formula	system	theory	remark	q(Ge) of the kicked atom (Bader partitioning, before recoil) [e]	average Bader charge on the bonded Ge neighbours prior to recoil [e]
initially bare Ge(100), with buckled dimers (p(2×2)), then modified (added O: 0.8 per nm²)	recoil ejection of GeO from the surface, kick along the outward normal to the group GeO as a whole with ligands that it shared with its neighbours, which has 2 Ge-Ge and 1 O-Ge bonds to the surface and whose Ge lies 0.07 Å below the highest atom, 1.28 nm² cell at 0 K	r2SCAN	Bader's method divides the host's own bonds unreliably	0.64	0.18